Calculated properties

I atom transfer from adsorbed SiFI2 to the Si-terminated Mo3Si(110) surface, leaving SiFI* / r2SCAN+rVV10//rev-vdW-DF2 (remark: the same calculation in rev-vdW-DF2 missed its lab check) / E_a from the adsorbed reactant: 0.23 eV